First-principles data

We ran DFT-r2SCAN on Pt3Y7 in P6_3mc, no. 186 and found that its formation energy from the elements is -0.89 eV/atom.
We ran DFT-r2SCAN on V2AlTlO8 in C2/m, no. 12 and found that its calculated band gap is 2.51 eV.
We ran DFT-r2SCAN on PtInSn in F-43m and found that its mass density is 10.72 g/cm3, its signed distance to the hull of all other phases (positive above) is -26 meV atom⁻¹, its atomization energy per atom is 4.34 eV/atom and its electronic density of states at the Fermi level N(EF) is 0.30 per eV per atom.
When GaInBeSe4 in I-4, no. 82 is calculated with DFT-r2SCAN, the formation energy from the elements is -0.77 eV/atom.
We ran r²SCAN, of the electrons alone, at long wavelengths on AuNaSe in Pmma, no. 51 and found that its birefringence magnitude is 0.981.
When CaNaSb in Pnma, no. 62 is calculated with r²SCAN+rVV10, the mass density is 3.57 g/cm3, the signed distance to the hull of all other phases (positive above) is -46 meV atom⁻¹ and the atomization energy per atom is 3.01 eV/atom.
When PtPdNa2 in Fm-3m, no. 225 is calculated with DFT (LDA), the atomic volume is 16.2 Å³/atom.
We ran r²SCAN+rVV10 on CrAlO3 in R-3, no. 148 and found that its mass density is 4.67 g/cm3, its signed distance to the hull of all other phases (positive above) is 17 meV atom⁻¹ and its atomization energy per atom is 6.12 eV/atom.